DFT results

reaction AlI3* → AlI2* + I* on Al-terminated γ-TiAl(110) precovered with 17.5 Al per nm², supercell area of 1.37 nm²
functional: rev-vdW-DF2
dTS(Al-I), breaking bond: 2.86 Å
magnitude of the TS imaginary frequency with the slab atoms held fixed: 25 cm⁻¹
net Bader charge of the adsorbate at the transition state: -1.07 e
ZPVE correction to the forward barrier height: -0.01 eV

reaction Al(acac)I2* → Al(acac)I* + I* on Al/Cu-terminated η2-CuAl(001) (axes b < c < a), acac: acetylacetonate
functional: rev-vdW-DF2
dTS(Al-I), breaking bond: 2.69 Å
magnitude of the TS imaginary frequency with the slab atoms held fixed: 24 cm⁻¹
net Bader charge of the adsorbate at the transition state: -1.76 e
ZPVE correction to the forward barrier height: 0.00 eV